DFT results

- RePd2PtO6 [Cmmm, no. 65]: HSE06 (remark: doubtful: it relaxed to a cell whose proportions differ from the given one's by over 8%) volume 11 Å³ per atom
- ZrSn2C3 [Imm2, no. 44]: evGW@r2SCAN calculated smallest direct gap 1.693 eV
- C49 TiSi2: LDA (remark: without LO-TO splitting) highest zone-center phonon 472 cm⁻¹
- BSe [P-3m1]: rev-vdW-DF2 calculated band gap 1.8 eV
- Ir5Au [P4/mmm, no. 123]: HSE06 lowest optical phonon at the zone centre (negative if imaginary) 68.20 cm⁻¹
- NaS [C2/m, no. 12]: HSE06 calculated band gap 2.5 eV
- HfS2 [R-3m]: HSE06+D3(BJ) calculated smallest direct gap 2.944 eV
- Ti8ZnCd [Cmmm]: HSE06 calculated band gap 0.0 eV
- BaHfAs2 [R-3m, no. 166]: r2SCAN volume 27 Å³ per atom
- AgAuSn8 [C222, no. 21], (100) in-plane biaxial strain of -2%: HSE06 (remark: doubtful) energy relative to the unstrained cell 5.926 meV/atom
- SrTe [P6_3/mmc, no. 194]: PET-MAD-S 1.6 (machine-learned potential) formation energy -2.0 eV per atom
- Zn2Si2Bi3Sb [C2, no. 5]: r2SCAN50+SOC volume 29 Å³ per atom
- Zr2NbVN4 [P3m1]: r2SCAN (remark: doubtful: the average over energy may be far from the value at the Fermi level itself, and can even change the other way) density of states within about 0.2 eV of the Fermi level 0.380 states/eV per atom
- GdSeF [P4/nmm]: r2SCAN (remark: without LO-TO splitting) highest zone-center phonon 311 cm⁻¹
- ordered RbLiTe0.5Se0.5 [Imma, no. 74]: DD-r2SCANH+SOC calculated band gap 3.9 eV
- LaTaN2O [Ima2, no. 46]: SG4 hole mass (harmonic mean over directions) 1.517 m_e
- Lu4CNO2 [I4/mmm, no. 139]: MACE-MPA-0 (machine-learned potential) (remark: without LO-TO splitting) highest zone-center phonon 492 cm⁻¹
- Cd3SSe2 [Imm2, no. 44]: PET-MAD-S 1.6+D3(BJ) (machine-learned potential) mean lattice thermal conductivity at 300 K 6.715 W/(m K), mean lattice thermal conductivity at 300 K with a single isotope of each element 6.929 W/(m K)
- CsRbCaCl4 [I4mm], +2.4% biaxial strain in the (001) plane: AM05 energy relative to the unstrained cell 4.313 meV/atom, mean in-plane stress, positive in tension 0.810 GPa
- Sr2AlTaO6 [R-3, no. 148]: HSE06 calculated band gap 5.3 eV
- CuAl3As2Se2 [P-4m2, no. 115]: r2SCAN (remark: doubtful) electron effective mass 0.44 electron masses
- SrPb3S4 [R-3m, no. 166], +0.5% uniaxial strain parallel to [1-100]: r2SCAN lattice constant a 4.256 Å, lattice constant c 41.49 Å, density 6.430 g/cm³, mean distance to the nearest neighbour 2.995 Å, shortest distance from S to its first shell of neighbours 2.993 Å, longest distance from S to its first shell of neighbours 3.021 Å
- NaTaF6 [Fm-3m]: B3PW91 calculated smallest direct gap 8.759 eV
- NaMoTl2F6 [Fm-3m], +2% biaxial strain in the (111) plane: r2SCAN+rVV10 magnetic moment 0.3 μB per atom
- Lu3Al [Pm-3m, no. 221]: PET-OMAD-S (machine-learned potential) formation energy -0.2 eV per atom
- Pt2Cu3Ag3 [Fmmm]: rev-vdW-DF2 formation energy 0.0 eV per atom
- ordered In0.2Al0.8Sb0.6As0.4 [R3m, no. 160]: r2SCAN (remark: without LO-TO splitting) highest zone-center phonon 365 cm⁻¹
- ordered Cd0.5Hg0.25Zn0.25Se0.75S0.25 [Pmm2, no. 25], (001) in-plane biaxial strain of +1.2%: M06-SX calculated band gap 1.3 eV
- BaNbNO2 [P4mm]: MACE-MPA-0 (machine-learned potential) formation energy -2.3 eV per atom
- In3Ga2P3As2 [Imm2]: PBEsol calculated smallest direct gap 0.334 eV
- ordered Sc3Al0.5Ga0.5Si2 [C2/m, no. 12], (001) in-plane biaxial strain of -1.6%: PBEsol volume 18 Å³ per atom
- Al4BP5 [R3m, no. 160]: HSE06 calculated band gap 1.9 eV